Calculated properties

r²SCAN run on TiSi2 (space group Fddd), interstitial C, most stable site, C next to 4 Si finished: C LVM energy (lowest of 3 modes, fixed host) = 42 meV, energy quantum of the second-highest of the three localised carbon vibrations with the host held fixed = 64 meV, highest vibrational mode energy ħω of C (host atoms fixed) = 69 meV
HISS run on O-vacancy defect near the interface of an amorphous SiO2 film on amorphous InGaZnO4 (model #2), 0.5 Å into the amorphous InGaZnO4 from interface 1, total charge +1, reaction: H in the O vacancy → the vacancy + H on a nearby anion (remark: one path at one site in one model; not checked against measurements) finished: activation barrier in the forward direction = 2.45 eV, reverse reaction barrier = 1.67 eV, total-energy change from initial to final state = 0.78 eV
HSE06 on r2SCAN geometries run on InGaZnO4 with an amorphous structure, O atom (neighbours Zn at 1.89 Å (which has 5 O), Zn at 1.95 Å (3 O), In at 2.05 Å (6 O); 2.84 Å from the defect) at an O vacancy holding two H (charge 0; as two H on metals; the missing O was bonded to 3 In and 1 Zn; nearest metals In at 2.1 Å, In at 2.3 Å, Zn at 2.3 Å, In at 2.4 Å and Zn at 2.9 Å) (remark: such values missed their lab check; a learned potential made the glass; includes a lasting rearrangement of the glass) finished: nuclear quadrupole coupling constant C_Q of ¹⁷O = 4.58 MHz, EFG tensor asymmetry = 0.65
RPBE//r2SCAN+rVV10 run on F-adsorbed Cu(111) (θ = 1.5 F/nm², initially adsorbate-free surface), cell area 0.66 nm² (remark: r2SCAN+rVV10 missed its lab check on level shifts) finished: surface work function = 4.87 eV, Δφ vs. the unmodified surface = 0.21 eV
transition-state theory on optB88-vdW//r2SCAN+rVV10 run on dried a-SiO2 with strained, exposed Si sites and 1.4 free OH/nm², reaction SiMe3(NMe2) → SiMe3* + NMe2* (opening one of the surface's Si-O bonds; SiMe3(NMe2) = (dimethylamino)trimethylsilane), at a gas pressure of 10 Pa, in a 1.45 nm² simulation cell (remark: r2SCAN+rVV10 missed its lab check on sticking probabilities; a lower path may exist; an unconfirmed saddle; one patch of a glass that a learned potential made; the slab has a lower form; with estimated vibrations) finished: log10 of net reaction events per site per second at 150 °C, disregarding competing reactions = 3.5, log10 of net reaction events per site per second at 250 °C, disregarding competing reactions = 4.3, log10 of net reaction events per site per second at 350 °C, disregarding competing reactions = 4.3, log10 of net reaction events per site per second at 450 °C, disregarding competing reactions = 4.2
RPBE ΔSCF on r2SCAN+rVV10 geometries run on bare Ru(0001), Ti atom (in I3Ti; bonded to 3 I, and to 3 Ru of the surface) of reacted TiI4 (split into I3Ti (on Ru) and I (on Ru)), coverage 0.99 per nm² (remark: its lab check passed, but had no case like this; its calibration, in a metal, may not carry over; other products may be lower; less sure for a transition metal in a compound) finished: Ti 2p3/2 binding energy (referenced to the Fermi level, calibrated to one measured line) = 454.11 eV
PBEsol run on cubic Y2O3 (space group Ia-3), B on Y's site next to a vacancy of Y, in the lowest form on its migration path (remark: a rival form or path lies close; not checked against measurements) finished: lowest principal value of the defect elastic dipole, q = -3, Fermi energy at the valence-band maximum (expansion positive) = -3.4 eV, intermediate principal value of the elastic dipole tensor (positive = expansive) for charge state -3, Fermi level at the VBM = 2.9 eV, maximum eigenvalue of the elastic dipole tensor Pij for q = -3 and EF = E_VBM (positive = expansive) = 20.6 eV
scalar-relativistic MP2 run on Co–Nb pair (neutral atoms, isolated), lowest potential curve found, separated-atom asymptote set to zero (remark: not checked against measurements; less sure, as one determinant describes the pair poorly; far from CCSD(T), as second order isn't enough) finished: pair interaction energy at an interatomic distance of 1.2 Å = 28.19 eV, pair interaction energy at an interatomic distance of 1.3 Å = 12.49 eV, pair interaction energy at an interatomic distance of 1.5 Å = -2.188 eV, pair interaction energy at an interatomic distance of 1.6 Å = -5.246 eV, pair interaction energy at an interatomic distance of 1.8 Å = -7.339 eV, pair interaction energy at an interatomic distance of 2 Å = -5.433 eV
r2SCAN+rVV10 run on wurtzite AlN with B on 4.17% of the cation sites, (0001) film at +2% biaxial strain, one quasi-random Al46B2N48 cell, uniform polarization reversal through the layered hexagonal structure (remark: this method missed its lab check; real films switch at far lower fields) finished: homogeneous-switching coercive field from the path's steepest slope, forward = 30.4 MV/cm, intrinsic coercive field from the maximum slope of the switching path, backward = 30.4 MV/cm
LDA run on gadolinium- and gallium-doped Pca2_1 ZrO2 with the two dopants on 3.12% and 3.12% of the cation sites respectively and 1.56% of the O sites vacant for charge compensation, unstressed, a single quasi-random Zr30GdGaO63 supercell, uniform P reversal in which polar and spacer layers trade places (remark: the same calculation in r2SCAN+rVV10 missed its lab check; real films switch at far lower fields) finished: homogeneous-switching coercive field from the path's steepest slope, forward = 9.7 MV/cm, intrinsic coercive field from the maximum slope of the switching path, backward = 7.6 MV/cm
RPBE run on single Sb atom adsorbed on the bare Ta-terminated θ-TaN(0001) surface (remark: not checked against measurements) finished: adatom adsorption energy, E_ads = E(slab+atom) − E(slab) − E(atom) = -4.388 eV
HSE06 run on vacancy of W beside an adatom of H in free-standing monolayer 2H-WSe2 (remark: a lower bound, as the guest's own compounds aren't counted; not checked against measurements) finished: neutral-state formation energy, W-rich, relative to H2 gas for H = 5.77 eV, neutral-state formation energy, Se-rich, relative to H2 gas for H = 3.82 eV
r²SCAN run on amorphous InGaZnO_x (In/Ga/Zn molar ratio 2/1/1), O atom (of a hydroxyl; neighbours In at 2.13 Å (which has 5 O), In at 2.13 Å (6 O), In at 2.53 Å (3 O); H at 1.005 Å; 1.0 Å from the defect) at interstitial H (charge -1; as a hydroxyl; nearest metals In at 2.6 Å, In at 2.6 Å, Ga at 2.6 Å, In at 3.0 Å and In at 3.1 Å) (remark: not checked against measurements; a learned potential made the glass; it may ionize in a larger cell; metals trap two of the electrons, and in HSE06 such forms are almost never as stable as charge +1; includes a lasting rearrangement of the glass; without the cell's charged background, about 0.2 eV higher per unit of positive charge; with the core hole its sign may differ) finished: initial-state O 1s binding energy relative to the average for oxygen in the defect-free film = 0.79 eV, initial-state oxygen 1s core-electron binding energy minus that of the same atom without the defect = 1.14 eV
r2SCAN ΔSCF on r2SCAN+rVV10 geometries run on amorphous Al2O3 with 7.2 OH groups/nm², S atom (bonded to O and Al of the surface; accepting an H bond from O) of reacted atomic S (turned into HOS (with OH from the slab, on Al)), surface coverage 0.90 nm⁻² (remark: not checked against measurements; one small patch, and a learned potential made the glass; the surface is metastable, as it has a lower form; other products may be lower; less sure, as electrons probably drifted into a level that the hole pulls down) finished: ΔBE(S 2p3/2) vs. gas-phase H2S (reference S bonded to 2 H) = -1.82 eV, final-state contribution to the S 2p3/2 core-level shift relative to S bonded to 2 H in gas-phase H2S = -1.87 eV
r2SCAN+rVV10 run on Ta(NMe2)5 adsorbed on bare anatase TiO2(101), associative (non-dissociative) adsorption at 0.52 nm⁻² finished: shortest bond from adsorbate Ta to surface O = 2.27 Å, shortest bond from adsorbate N to surface Ti = 2.14 Å, maximum change in Ta–N bond length upon adsorption = 0.317 Å, maximum change in C–N bond length upon adsorption = 0.036 Å, maximum change in C–H bond length upon adsorption = -0.011 Å
r2SCAN+rVV10 run on GaMe3 adsorbed on amorphous HfO2 with 6.7 F per nm², associative (non-dissociative) adsorption at 0.84 nm⁻² (remark: not checked against measurements; one small patch, and a learned potential made the glass; the surface is metastable, as it has a lower form) finished: Ead (negative values indicate attraction to the surface) = -1.27 eV